Calculations on gaseous Ru(cod)(CO)3 (cod: 1,5-cyclooctadiene) with PBE0-D3(BJ) yield a shortest Ru-C distance from centre to ligand of 1.879 Å, a r_max(Ru–C) between the central atom and its ligands of 2.299 Å, an IAO charge on the central Ru of 0.62 e and an atoms-in-molecules (AIM) charge of the central Ru of 0.71 e.
With ωB97X-D3(BJ), we obtain for gaseous Ru(PhEt)(chd)⁻ (doublet, anion of: (1,3-cyclohexadiene)(ethylbenzene)ruthenium) (remark: the ion is at best metastable) a shortest center-to-ligand Ru-C distance of 2.092 Å, a maximum centre-to-ligand Ru–C distance of 2.612 Å and a PhEt-Ru-chd angle of 176 degrees.
Calculations on gaseous RuCpCl(CO)2 with PBE0-D3(BJ) yield a shortest Ru-C distance, centre to ligand of 1.871 Å, a largest Ru-C separation between central Ru and a ligand C of 2.262 Å, a Ru-Cl bond length (central atom to ligand) of 2.374 Å, an intrinsic atomic orbital charge on the central Ru of 0.69 e and a Q_Bader of the central Ru of 0.88 e.
Calculations on gaseous Ru(CO)4⁻ (doublet, anion of: tetracarbonylruthenium) with ωB97X-D3(BJ) yield a shortest center-to-ligand Ru-C distance of 1.885 Å, a maximum centre-to-ligand Ru–C distance of 1.913 Å, a smallest angle subtended at ruthenium by two bonded carbon atoms of 97 degrees and a maximum C–Ru–C valence angle of 148 degrees.
With ωB97X-D3(BJ), we obtain for gaseous Ru(CO)3(PF3)⁺ (doublet, cation of: tricarbonyl(trifluorophosphine)ruthenium) a shortest center-to-ligand Ru-C distance of 1.991 Å, a maximum centre-to-ligand Ru–C distance of 2.009 Å, a ruthenium–phosphorus distance of 2.294 Å, a smallest angle subtended at ruthenium by two bonded carbon atoms of 90 degrees, a maximum C–Ru–C valence angle of 179 degrees and a minimum C-Ru-P angle of 89 degrees.